m-hafnium oxide, H interstitial complexed with an O monovacancy, O site with 3 Hf ligands, mean bond length 2.08 Å, net spin moment 0 μB when the charge is +1 and 1 μB when it is 0 | r2SCAN meta-GGA (remark: one charge is never the lowest (negative U); from an extrapolated curve; such barriers missed their lab check, and real ones can be far lower) | classical activation energy for electron capture at charge +1, from the CC diagram 0.11 eV | ΔEb for e⁻ capture (Marcus), initial charge state +1 0.13 eV
second transition state in the aqueous cleavage of the Ge-Ge bond of Ge(OGeH3)(GeH3)2-GeH3 (a cluster model of germanium under its native oxide) by OH⁻, 3 further explicit waters, etchant at 1 mol/L, direct path with no adduct; at this point: H transfer | B3LYP-D4/C-PCM | length of the Ge–Ge bond to the leaving group 4.151 angstrom | imaginary frequency magnitude 1376 1/cm